According to DFT (LDA), V3O4 (Fd-3m) has a net magnetization of 0.41 Bohr magnetons per atom.